Computed values

Q: What does HSE06 on r²SCAN geometries give for gallium-doped silicon (Fd-3m) with a substitutional dopant concentration of 7.7×10²⁰ cm⁻³ (1.56 at.%) (neutral dopants in a periodic supercell, undoped r2SCAN lattice parameters, without SOC) (remark: not checked against measurements)?
A: The doped-to-undoped band velocity ratio at the Fermi surface, corrected for supercell band folding is 1, the Fermi-surface spectral weight of the unfolded band is 88 %, the Ga-derived fraction of the band at the Fermi level EF is 6.6 % and the Fermi-surface band character from the original atom on the dopant site, before substitution is 1.6 %.